Simulation summary

compound  symmetry  method  calculated band gap [eV]
KCu5V3O13  P-1  DFT-r2SCAN  0.94